When In2S3 (β, I41/amd) is measured, the density is 4.63 g/cm³ (300 K). According to PBE+D3(BJ), diindium trisulfide (In2S3) (R-3m) has a lattice constant a of 3.810 Å, a lattice constant c of 26.36 Å, a density of 4.898 g/cm³, a mean distance to the nearest neighbour of 2.583 Å, a shortest distance from In to its first shell of neighbours of 2.522 Å and a longest distance from In to its first shell of neighbours of 2.827 Å.
According to DFT-PBE, In7PAs3Sb3 (Imm2) (biaxial ε∥ = -3%, (001) plane) has a lattice constant a of 4.361 Å, a lattice constant b of 4.361 Å, a lattice constant c of 45.70 Å, a density of 5.443 g/cm³, a mean distance to the nearest neighbour of 2.693 Å and a shortest distance from As to its first shell of neighbours of 2.676 Å.
In experiments on Al2O3 (hexagonal, R-3c) at ambient pressure, a = 4.76, c = 12.991 Å (single crystal). In experiments on Al2O3 (α (corundum), R-3c) at ambient pressure, the density is 3.97 g/cm³ (298 K). At the DFT-PBEsol level, alpha-aluminum(III) oxide (pressure: 5 GPa) shows a lattice constant a of 4.745 Å, a lattice constant c of 12.92 Å, a density of 4.032 g/cm³, a mean distance to the nearest neighbour of 1.849 Å, a shortest distance from O to its first shell of neighbours of 1.849 Å and a longest distance from O to its first shell of neighbours of 1.961 Å.
At the r2SCAN+D3(BJ) level, MoSSe (P-6m2) (P-6m2 order with 30% unlike pairs) shows a lattice constant a of 3.233 Å, a lattice constant c of 25.33 Å, a density of 5.995 g/cm³ and a mean distance to the nearest neighbour of 2.464 Å.
At the DFT-PBEsol level, ordered Ca3AsCl1.5Br1.5 (Pmmm) (biaxial ε∥ = -3%, (001) plane) shows a lattice constant a of 5.551 Å, a lattice constant b of 5.661 Å, a lattice constant c of 11.66 Å, a density of 3.338 g/cm³, a mean distance to the nearest neighbour of 2.783 Å and a shortest distance from Br to its first shell of neighbours of 2.776 Å.
At the DFT-PBEsol level, germanium carbide (GeC) (Cm) (+2.4% axial strain in the [010] direction) shows a lattice constant a of 10.09 Å, a lattice constant b of 3.007 Å, a lattice constant c of 6.880 Å, a density of 5.621 g/cm³, a mean distance to the nearest neighbour of 1.859 Å and a shortest distance from Ge to its first shell of neighbours of 1.945 Å.
At the DFT-PBE level, Ti3HfCN3 (Amm2) (biaxial ε∥ = +1.5%, (100) plane) shows a lattice constant a of 3.060 Å, a lattice constant b of 8.830 Å, a lattice constant c of 6.257 Å, a density of 7.388 g/cm³, a mean distance to the nearest neighbour of 2.164 Å and a shortest distance from N to its first shell of neighbours of 2.163 Å.
At the r2SCAN+D3(BJ) level, ScSbSeTe2 (P21/m) shows a lattice constant a of 7.384 Å, a lattice constant b of 4.050 Å, a lattice constant c of 10.44 Å, a density of 5.517 g/cm³, a mean distance to the nearest neighbour of 2.764 Å and a β of the conventional cell of 105.1 °.
At the PBE+D3(BJ) level, ordered Mg0.5Cd0.5S5 (C2/m) shows a lattice constant a of 9.032 Å, a lattice constant b of 8.095 Å, a lattice constant c of 7.629 Å, a density of 2.860 g/cm³, a mean distance to the nearest neighbour of 2.149 Å and a β of the conventional cell of 107.8 °.
Experimentally, unstrained ScAlO3 (perovskite, Pnma) has a density of 4.28 g/cm³. At the DFT-PBEsol level, scandium orthoaluminate (ScAlO3) (Cm) (biaxial ε∥ = +1.5%, (100) plane) shows a lattice constant a of 12.30 Å, a lattice constant b of 3.156 Å, a lattice constant c of 6.002 Å, a density of 3.542 g/cm³, a mean distance to the nearest neighbour of 1.871 Å and a shortest distance from Al to its first shell of neighbours of 1.820 Å.
According to PBE+D3(BJ), ordered TiCl1.5I1.5 (Amm2) has a lattice constant a of 5.917 Å, a lattice constant b of 11.60 Å, a lattice constant c of 6.881 Å, a density of 4.097 g/cm³, a mean distance to the nearest neighbour of 2.547 Å and a shortest distance from Ti to its first shell of neighbours of 2.420 Å.
At the DFT-PBEsol level, HfZr2TiO8 (Pmm2) shows a lattice constant a of 3.544 Å, a lattice constant b of 4.992 Å, a lattice constant c of 7.033 Å, a density of 7.164 g/cm³, a mean distance to the nearest neighbour of 2.130 Å and a shortest distance from O to its first shell of neighbours of 2.087 Å.
According to DFT-PBE, ZrMn6GaSn5 (P-6m2) has a lattice constant a of 5.343 Å and a lattice constant c of 8.880 Å.
At the DFT-PBEsol level, Sn3Ge3N8 (Imm2) shows a lattice constant a of 6.103 Å, a lattice constant b of 6.161 Å, a lattice constant c of 8.648 Å, a density of 7.007 g/cm³ and a mean distance to the nearest neighbour of 1.996 Å.
At the DFT-PBE level, Mn6Rh2Zn5 (I-42m) shows a lattice constant a of 8.901 Å and a lattice constant c of 9.286 Å.
At the PBE+U level, Cs2CrVF10 (Pmc21) shows a lattice constant a of 5.759 Å, a lattice constant b of 8.202 Å and a lattice constant c of 11.12 Å.
According to DFT (r2SCAN), NbTi3Si2Ge2 (Pmm2) (biaxial ε∥ = -0.8%, (001) plane) has a lattice constant a of 2.914 Å, a lattice constant b of 8.364 Å, a lattice constant c of 5.119 Å, a density of 5.829 g/cm³, a mean distance to the nearest neighbour of 2.674 Å and a shortest distance from Si to its first shell of neighbours of 2.658 Å.
At the DFT-PBEsol level, GaPN2O (Cm) shows a lattice constant a of 5.343 Å, a lattice constant b of 8.793 Å, a lattice constant c of 5.040 Å, a density of 4.061 g/cm³, a mean distance to the nearest neighbour of 1.654 Å and a β of the conventional cell of 91.29 °.
According to DFT-PBEsol, PtNiSi2 (Pmc21) (-1.2% uniaxial strain along [010]) has a lattice constant a of 3.472 Å, a lattice constant b of 5.707 Å, a lattice constant c of 5.357 Å, a density of 9.695 g/cm³, a mean distance to the nearest neighbour of 2.312 Å and a shortest distance from Ni to its first shell of neighbours of 2.286 Å.
At the DFT-PBEsol level, CuMnSb (I-4m2) (+1% axial strain in the [001] direction) shows a lattice constant a of 4.228 Å, a lattice constant c of 5.998 Å, a density of 7.442 g/cm³, a mean distance to the nearest neighbour of 2.592 Å, a shortest distance from Sb to its first shell of neighbours of 2.592 Å and a longest distance from Sb to its first shell of neighbours of 2.592 Å.
According to DFT-PBE, ordered Sc0.5In0.5N (C2/m) (+1.6% axial strain in the [001] direction) has a lattice constant a of 16.86 Å, a lattice constant b of 3.251 Å, a lattice constant c of 5.746 Å, a density of 6.274 g/cm³, a mean distance to the nearest neighbour of 2.280 Å and a shortest distance from Sc to its first shell of neighbours of 2.242 Å.
According to r2SCAN+rVV10, CdSn5S6 (Pm) (biaxial ε∥ = +1.5%, (010) plane) has a lattice constant a of 6.042 Å, a lattice constant b of 3.970 Å, a lattice constant c of 12.26 Å, a density of 5.138 g/cm³, a mean distance to the nearest neighbour of 2.621 Å and a shortest distance from S to its first shell of neighbours of 2.563 Å.
When V2S5 (phase not stated) at ambient pressure is measured, the density is 3 g/cm³ (specific gravity). According to DFT-PBE, V2S5 (Cmmm) (at 1.5 GPa) has a lattice constant a of 4.589 Å, a lattice constant b of 14.63 Å, a lattice constant c of 4.490 Å, a density of 2.889 g/cm³, a mean distance to the nearest neighbour of 2.254 Å and a shortest distance from V to another atom of 2.196 Å.
At the DFT-PBE level, TbCo6Si6 (P6/mmm) shows a lattice constant a of 4.948 Å and a lattice constant c of 7.620 Å.